DFT results

When Mo3P (I-42m) (-2.4% biaxial strain in the (001) plane) is calculated with PET-OMat-S (machine-learned potential), the E_strain is 19.65 meV atom⁻¹ and the average in-plane normal stress (+ tensile, − compressive) is -9.159 GPa. When Al2In4P3Sb3 (P3m1) (+2.25% uniaxial strain along [0001]) is calculated with PBE, the E_strain is 4.027 meV atom⁻¹ and the uniaxial tensile stress (negative in compression) is 1.954 GPa. When BaO6SrTi2 (P4/mmm) (-0.5% uniaxial strain along [001]) is calculated with r2SCAN+D3(BJ), the E_strain is 0.279 meV atom⁻¹ and the uniaxial tensile stress (negative in compression) is -1.467 GPa. When SrHfTa2O8 (Cm) (+1.5% biaxial strain in the (001) plane) is calculated with PBEsol, the E_strain is 3.131 meV atom⁻¹ and the average in-plane normal stress (+ tensile, − compressive) is 2.875 GPa. When W2MoO9 (Cmmm) (-2.25% uniaxial strain along [010]) is calculated with PBEsol, the E_strain is 8.904 meV atom⁻¹ and the uniaxial tensile stress (negative in compression) is -8.153 GPa. When Ag (C2/m) (+1.2% biaxial strain in the (001) plane) is calculated with EAM (force field), the E_strain is 1.089 meV atom⁻¹ and the average in-plane normal stress (+ tensile, − compressive) is 0.819 GPa. When GaIn3N4 (Pm) (-1% biaxial strain in the (001) plane) is calculated with PET-MAD-S 1.6 (machine-learned potential), the E_strain is 2.285 meV atom⁻¹ and the average in-plane normal stress (+ tensile, − compressive) is -2.549 GPa. When CMnSV (P3m1) (+2.4% biaxial strain in the (0001) plane) is calculated with PET-OMat-S (machine-learned potential), the E_strain is 12.61 meV atom⁻¹ and the average in-plane normal stress (+ tensile, − compressive) is 7.253 GPa.